DFT results

La<sub>7</sub>PBr<sub>12</sub> [R-3] / r2SCAN+rVV10 / d<sub>NN</sub>(La–P): 2.79 Å / d<sub>NN</sub>(La–Br): 3.00 Å
CaTl<sub>2</sub>P<sub>4</sub>O<sub>12</sub> [I-4] / DFT-r2SCAN / d<sub>NN</sub>(P–O): 1.48 Å / d<sub>NN</sub>(Ca–O): 2.45 Å / d<sub>NN</sub>(Tl–O): 2.83 Å
IrNiV [Cm] / DFT-r2SCAN / d<sub>NN</sub>(V–Ir): 2.50 Å / d<sub>NN</sub>(V–Ni): 2.52 Å / d<sub>NN</sub>(Ni–Ir): 2.55 Å
CrCs<sub>2</sub>F<sub>6</sub> [Fm-3m] / r2SCAN+U / d<sub>NN</sub>(Cr–F): 1.83 Å / d<sub>NN</sub>(Cs–F): 3.19 Å
Ir<sub>3</sub>CaSi<sub>7</sub> [R-3c] / DFT-r2SCAN / d<sub>NN</sub>(Ir–Si): 2.44 Å / d<sub>NN</sub>(Ca–Ir): 3.07 Å
BaSbSe<sub>2</sub>F [P-1] / r2SCAN+rVV10 / d<sub>NN</sub>(Sb–Se): 2.51 Å / d<sub>NN</sub>(Ba–F): 2.66 Å
YZn3Ga2 [C2/m] / DFT-r2SCAN / shortest Ga–Ga distance: 2.39 Å / d<sub>NN</sub>(Zn–Ga): 2.45 Å / d<sub>NN</sub>(Y–Ga): 3.00 Å
Cs<sub>2</sub>VO<sub>8</sub>P<sub>2</sub> [Pnma] / r2SCAN+U / d<sub>NN</sub>(P–O): 1.49 Å / d<sub>NN</sub>(V–O): 1.60 Å / d<sub>NN</sub>(Cs–O): 3.05 Å
CsLiTl2Br8 [R32] / r2SCAN+rVV10 / d<sub>NN</sub>(Tl–Br): 2.60 Å / d<sub>NN</sub>(Li–Br): 2.84 Å / d<sub>NN</sub>(Cs–Br): 3.90 Å
CrGeTe<sub>6</sub> [C2/m] / r2SCAN+rVV10 / d<sub>NN</sub>(Cr–Te): 2.67 Å / d<sub>NN</sub>(Cr–Ge): 2.69 Å / d<sub>NN</sub>(Ge–Te): 2.69 Å / shortest Te–Te distance: 2.74 Å
Rh<sub>4</sub>FeHfMg<sub>2</sub> [P4/mmm] / DFT-r2SCAN / d<sub>NN</sub>(Fe–Rh): 2.65 Å / d<sub>NN</sub>(Mg–Rh): 2.65 Å / d<sub>NN</sub>(Hf–Rh): 2.72 Å
NiLaN<sub>3</sub> [C2/m] / DFT-r2SCAN / shortest N–N distance: 1.15 Å / d<sub>NN</sub>(Ni–N): 1.67 Å / d<sub>NN</sub>(La–N): 2.41 Å
Mn<sub>2</sub>TlCsCl<sub>6</sub> [C2/c] / r2SCAN+U+rVV10 / d<sub>NN</sub>(Mn–Cl): 2.32 Å / d<sub>NN</sub>(Tl–Cl): 3.08 Å / d<sub>NN</sub>(Cs–Cl): 3.45 Å
Ga<sub>3</sub>ZnY<sub>3</sub>Ge<sub>2</sub> [P-62m] / DFT-r2SCAN / d<sub>NN</sub>(Zn–Ga): 2.69 Å / d<sub>NN</sub>(Ga–Ge): 2.74 Å / d<sub>NN</sub>(Y–Zn): 2.82 Å
Nb<sub>2</sub>HfSi [Cmcm] / DFT-r2SCAN / d<sub>NN</sub>(Nb–Si): 2.60 Å / d<sub>NN</sub>(Hf–Si): 2.77 Å
MgPd6Au [P4/mmm] / DFT-r2SCAN / shortest Pd–Pd distance: 2.75 Å / d<sub>NN</sub>(Mg–Pd): 2.77 Å / d<sub>NN</sub>(Pd–Au): 2.77 Å
AuNi<sub>2</sub> [Fd-3m] / DFT-r2SCAN / shortest Ni–Ni distance: 2.38 Å / d<sub>NN</sub>(Ni–Au): 2.79 Å
CaBa<sub>5</sub>Te<sub>6</sub> [C2/m] / r2SCAN+rVV10 / d<sub>NN</sub>(Ca–Te): 3.31 Å / d<sub>NN</sub>(Ba–Te): 3.45 Å
InAgLa<sub>6</sub> [I4/mmm] / DFT-r2SCAN / d<sub>NN</sub>(La–Ag): 3.36 Å / d<sub>NN</sub>(La–In): 3.36 Å / shortest La–La distance: 3.38 Å
ZnCu<sub>6</sub>Pd<sub>5</sub> [Immm] / DFT-r2SCAN / d<sub>NN</sub>(Pd–Cu): 2.56 Å / d<sub>NN</sub>(Cu–Zn): 2.63 Å
Rh<sub>2</sub>La<sub>2</sub>Sb [P4/mbm] / DFT-r2SCAN / d<sub>NN</sub>(La–Rh): 2.87 Å / d<sub>NN</sub>(Rh–Sb): 2.94 Å
Al<sub>2</sub>LaC<sub>2</sub> [P-3m1] / DFT-r2SCAN / d<sub>NN</sub>(Al–C): 2.07 Å / d<sub>NN</sub>(La–C): 2.85 Å
C10H6N2O2 [P-1] / r2SCAN+rVV10 / d<sub>NN</sub>(C–H): 1.08 Å / d<sub>NN</sub>(C–N): 1.16 Å / d<sub>NN</sub>(C–O): 1.22 Å / shortest C–C distance: 1.36 Å
C6H8O6 [P21] / r2SCAN+rVV10 / d<sub>NN</sub>(H–O): 0.97 Å / d<sub>NN</sub>(C–H): 1.09 Å / d<sub>NN</sub>(C–O): 1.21 Å
double half-Heusler NiFeTi<sub>2</sub>Sb<sub>2</sub> / DFT-r2SCAN / d<sub>NN</sub>(Ti–Fe): 2.51 Å / d<sub>NN</sub>(Ni–Sb): 2.54 Å
NiSrAsH [P4/nmm] / DFT-r2SCAN / d<sub>NN</sub>(Ni–As): 2.34 Å / d<sub>NN</sub>(Sr–H): 2.46 Å
TiPd3Au4 [Immm] / DFT-r2SCAN / d<sub>NN</sub>(Ti–Pd): 2.72 Å / d<sub>NN</sub>(Pd–Au): 2.75 Å / shortest Au–Au distance: 2.81 Å
ScMn<sub>2</sub>Ba<sub>3</sub>O<sub>9</sub> [P-3m1] / r2SCAN+U / d<sub>NN</sub>(Mn–O): 1.87 Å / d<sub>NN</sub>(Sc–O): 2.11 Å / d<sub>NN</sub>(Ba–O): 2.80 Å
In<sub>2</sub>Sr<sub>2</sub>Ba<sub>2</sub>N [I4<sub>1</sub>/amd] / DFT-r2SCAN / d<sub>NN</sub>(Ba–N): 2.62 Å / d<sub>NN</sub>(Sr–N): 2.67 Å / shortest In–In distance: 3.51 Å
Mo<sub>2</sub>FeAgO<sub>8</sub> [C2/c] / r2SCAN+U / d<sub>NN</sub>(Mo–O): 1.73 Å / d<sub>NN</sub>(Fe–O): 1.98 Å / d<sub>NN</sub>(Ag–O): 2.35 Å
AuCsPo [Pmma] / r2SCAN+rVV10 / d<sub>NN</sub>(Au–Po): 2.72 Å / d<sub>NN</sub>(Cs–Au): 3.72 Å
Al5O8 [P63mc] / DFT-r2SCAN / d<sub>NN</sub>(Al–O): 1.80 Å